DFT results

Task: estimate the an NMR calculation (GIPAW in r²SCAN-L, calibrated on measured shifts) result for Be5P4F10 (P-4m2) (element: P).
Answer: shift of ³¹P -512 ppm

Task: estimate the an NMR calculation (GIPAW in r²SCAN-L, calibrated on measured shifts) result for Be2PH (Cmcm) (element: P).
Answer: shift of ³¹P -531 ppm

Q: What does an NMR calculation (GIPAW in r²SCAN-L, calibrated on measured shifts) give for Be2PF (R-3m) (element: P)?
A: The shift of ³¹P is -436 ppm.